Calculated properties

Calculations on a Zn atom (neighbours O at 1.90, 1.96, 2.00, 2.14 and 2.46 Å; nearest metal In at 2.90 Å) in amorphous oxide with a metal composition of In:Ga:Zn = 10:1:1 (melt-quench model no. 1, without defects) with LAK ΔSCF on r2SCAN geometries (remark: not checked against measurements; a learned potential made the glass) yield a core-level Zn 2p binding-energy shift (relative to its element's mean in the defect-free film) of -0.18 eV.
Calculations on an O atom (in C3H9O3Si; bonded to C and Si; accepting an H bond from O; one of 3 alike) of the adsorbed product of the step O-H* + SiPh(OMe)3 → O-Si(OMe)3* + C6H6 on α-cristobalite SiO2(101) slab with single (Q3) silanols at a coverage of 4.9 nm⁻² (surface coverage 0.61 nm⁻²) with HSE06 ΔSCF on r2SCAN+rVV10 geometries (remark: its lab check passed, but had no case like this; the product may have lower forms) yield a core-level O 1s binding energy (from the vacuum level of the adsorbate-free surface, calibrated to one measured line) of 538.49 eV and a core-level O 1s binding-energy shift (relative to the substrate's own line) of 0.54 eV.
With r2SCAN with semicore states, we obtain for a Ga atom (bonded to 4 O at 1.79 to 1.92 Å) in amorphous oxide with a metal composition of In:Ga:Zn = 2:2:1 (melt-quench model no. 2, without defects) (remark: such values missed their lab check; a learned potential made the glass) a quadrupole coupling C_Q of ⁷¹Ga of -24.4 MHz.
Calculations on Al(NMe2)3 adsorbed on bare W(110) (coverage 0.88 per nm², intact) with rev-vdW-DF2 (remark: the same calculation in r2SCAN+rVV10 missed its lab check; counts from the monomer, though the vapour can be largely dimers) yield an adsorption energy (negative if bound) of -3.35 eV.
Calculations on ZrBi in Cmcm (r2SCAN structure, axes a < b < c) with HSE06 yield a ballistic conductance per area (across the (001) plane) of 0.274 ×10¹⁵ S/m², a ballistic conductance per area (across the (100) plane) of 0.243 ×10¹⁵ S/m², a ballistic conductance per area (across the (010) plane) of 0.198 ×10¹⁵ S/m², a ballistic conductance per area (across the (110) plane) of 0.237 ×10¹⁵ S/m², a ballistic conductance per area (across the (101) plane) of 0.244 ×10¹⁵ S/m² and a ballistic conductance per area (across the (011) plane) of 0.234 ×10¹⁵ S/m².
Calculations on the etch step (*Si)2(*SiH)SiF + HF(g) → (*Si)2SiF2 + *SiH2 (HF breaking the Si-Si dimer bond; biaxially strained by -2%) on Si(100)-(2×1) slab fully H-capped at the dimers, one H per dimer atom (cell area 1.14 nm²) with r2SCAN+rVV10 (remark: this method missed its lab check on barriers) yield an activation barrier (from the adsorbed state) of 1.47 eV, a transition-state energy (relative to the separated reactants) of 1.09 eV and a reverse barrier of 2.61 eV.
Calculations on gas-phase MnBr homolysis to Mn and Br with r2SCAN-D4//ωB97X-D3(BJ) (remark: not checked against measurements; includes a large, rough spin-orbit shift) yield a bond dissociation energy at 0 K of 3.53 eV.
Calculations on non-polar orthorhombic (Pbcn) HfO2 with Sc on 6.25% of the cation sites, compensating vacancies on 1.56% of the O sites and uncompensated vacancies on 3.12% of the O sites (stress-free, one quasi-random Hf30Sc2O61 cell) with HSE06 on r2SCAN+rVV10 geometries (remark: not checked against measurements) yield a highest filled level relative to the polar Pca21 phase's (aligned at the anions) of -0.11 eV and a lowest empty level relative to the polar Pca21 phase's (aligned at the anions) of -0.17 eV.
With CCSD(T)//ωB97X-D3(BJ), we obtain for the gas-phase dissociative ionization e⁻ + GaMeCl2 → GaCl2 + CH3⁺ + 2 e⁻ (remark: not checked against measurements) a thermochemical threshold energy at 0 K of 13.07 eV.
Calculations on Zr-doped wurtzite AlN with Zr on 6.25% of cation sites and charge-compensating vacancies on 2.08% of cation sites (stress-free, single Al44Zr3N48 special quasirandom structure, collective polarization reversal through the hexagonal-BN-like intermediate) with r2SCAN+rVV10 yield a mean travel of the anions relative to the cations of 1.118 Å and an effective charge of an anion over its travel of -2.99 e.
Calculations on the aqueous equilibrium [Ti(OH)4(H2O)2] + HSO3⁻ + H⁺ ⇌ [Ti(SO3)(OH)2(H2O)2] + 2 H2O (ligand, in any protonation state: sulfite) with ωB97M-V/SMD//B3LYP-D4 with 12 explicit outer waters (remark: not checked against measurements, and ωB97M-V/SMD's mean absolute error on binding constants is 1.8 log units) yield a log10 of the equilibrium constant at 25 °C of 8.6 and a standard Gibbs energy of reaction at 25 °C of -49.1 kJ/mol.
With LDA on r2SCAN+rVV10 geometries, we obtain for a freestanding (112)-oriented tetragonal HfO2 (P42/nmc) thin film with a thickness of 7 cation layers (Miller indices referred to a 3.6 × 3.6 × 5.2 Å cell, clean surface) (remark: not checked against measurements; the film left that phase as it relaxed, and what it became depends on the search) an excess energy per surface area (mean of both faces, relative to the crystal) of 1.865 J/m², an energy relative to the bulk monoclinic (P21/c) phase of 719.3 meV per cation and a magnitude of the difference between its faces' vacuum levels of 0.16 eV.
Calculations on SrHg2 in No. 74 (structure optimized with r2SCAN, axes chosen so that c > b > a) with r2SCAN + Boltzmann transport with a constant mean free path (remark: this method missed its lab check; a component's sign depends on the scattering that is assumed) yield an ordinary weak-field Hall coefficient at 295 K (negative if electron-like) (field along a) of -0.245 ×10⁻¹⁰ m³/C, an ordinary weak-field Hall coefficient at 295 K (negative if electron-like) (field along b) of 8.86 ×10⁻¹⁰ m³/C, an ordinary weak-field Hall coefficient at 295 K (negative if electron-like) (field along c) of -0.712 ×10⁻¹⁰ m³/C and an ordinary weak-field Hall coefficient at 295 K (negative if electron-like) (averaged over directions) of 2.63 ×10⁻¹⁰ m³/C.
Calculations on oxygen vacancy in amorphous Ga–Zn–O (Ga:Zn = 2:1) (structure 1, 168 atoms per cell) with DD-PBE0 + transition-state theory with r2SCAN prefactors (remark: a learned potential made the glass; not checked against measurements) yield a log10 of the defect's diffusivity in cm²/s (charge +2, at 100 °C) of -29.7, a log10 of the defect's diffusivity in cm²/s (charge +2, at 200 °C) of -23.7, a log10 of the defect's diffusivity in cm²/s (charge +2, at 300 °C) of -19.8 and a log10 of the defect's diffusivity in cm²/s (charge +2, at 400 °C) of -17.1.
With transition-state theory on ωB97M-V//r2SCAN+rVV10, we obtain for tricarbonyl(trimethylenemethane)ruthenium adsorbed on a full inhibitor layer of butanethiol (bound by BuSH + OH* → C4H9S* + H2O; 3.0 per nm²) on hydroxylated (-111) surface of monoclinic ZrO2, with 4.5 bridging OH groups per nm² (surface cell area 1.33 nm², p = 10 Pa) (remark: not checked against measurements; with estimated vibrations) a log10 of the equilibrium fractional coverage by the intact molecule, ignoring reactions (250 °C) of -4.7.
Calculations on the gas-phase reaction GaH3(NCMe) → GaH3 + MeCN (NCMe: acetonitrile) with r2SCAN-D4//PBE0-D3(BJ) (remark: this method missed its lab check) yield a bond dissociation enthalpy at 298 K of 63.2 kJ/mol.